First-principles data

Compound & System & Method & Remark & NQCC C_Q for ¹⁷O [MHz] \\
\hline
amorphous InGaZnO$_4$ (a-InGaZnO$_4$) & O atom (bonded to 2 In and 1 Ga; 3.87 Å from the defect) at interstitial H (charge +1; as a hydroxyl; nearest metals Ga at 2.4 Å, Ga at 2.5 Å, In at 2.5 Å, In at 2.6 Å and Zn at 3.3 Å) & LAK on r2SCAN geometries & such values missed their lab check; a learned potential made the glass & -3.99 \\